First-principles data

| Compound | Symmetry | System | Functional | E_surf [J/m2] |
|---|---|---|---|---|
| Sb₇(PF₆)F₃₄ | P1̄, no. 2 | (001) face | r2SCAN+rVV10 | 0.13 |